Simulation summary

According to DFT-HSE06, the lanthanum lithium bismuth antimonide La6Li6BiSb7 (R3) (remark: doubtful: it includes the strain energy of another functional's geometry) has an energy relative to the composition-weighted average of La3Li3Bi4 and La3Li3Sb4 in their I-43d forms of 0.937 meV atom⁻¹.